Computed values

Compound & Symmetry & System & Theory & Remark & Result \\
\hline
CaLa$_2$RhO$_6$ & R$\bar{3}$, No. 148 & - & hybrid DFT (HSE06) & - & max. atomic spin moment m$_s$ 0.747 μB \\
CoNi$_3$Ge$_2$ & P4mm, No. 99 & - & r²SCAN-L & - & volume per atom 12.2 Å³ per atom \\
NpAsS & P4/nmm, No. 129 & - & hybrid DFT (HSE06) & doubtful: the k-mesh, or the interpolation on it, may be too coarse & total magnetic moment per atom 1.25 μB/atom \\
Mg$_2$Cd$_3$S$_3$Se$_2$ & Imm2, No. 44 & +1% uniaxial strain along [001] & TASK & - & calculated direct band gap 2.919 eV \\
Au$_4$MnS$_4$ & I$\bar{4}$2m, No. 121 & - & MACE-MPA-0 (machine-learned potential) & - & heat of formation 0.03 eV per atom \\
BaSiO$_3$ & R$\bar{3}$m, No. 166 & -1.5% biaxial strain in the (0001) plane & rigid-ion Morse (force field) & - & energy difference ΔE with respect to the unstrained lattice 5.842 meV/atom; mean in-plane stress σ$_∥$ (positive = tensile) -5.246 GPa \\
Sc$_3$FeN & Pm$\bar{3}$m, No. 221 & - & MS2 & - & electronic density of states near the Fermi level (within about 0.2 eV) 0.737 states/eV per atom; spin polarization around the Fermi energy -14.64 %; max. atomic spin moment m$_s$ 2.214 μB \\
Ta$_5$W$_3$ & R32, No. 155 & +2% uniaxial strain along [0001], other dimensions held & DFT (r2SCAN) & - & electronic density of states near the Fermi level (within about 0.2 eV) 1.030 states/eV per atom \\